Computed values

Within r2SCAN+rVV10, AuSe3TlZr (No. 11) is found to have an average QTAIM atomic volume of Tl of 28.8 Å³, an average QTAIM atomic volume of Au of 21.2 Å³, an average QTAIM atomic volume of Zr of 13.3 Å³ and an average QTAIM atomic volume of Se of 28.7 Å³. Within HSE, C10H18O6 (P21/c) is found to have a theoretical Eg of 7.44 eV.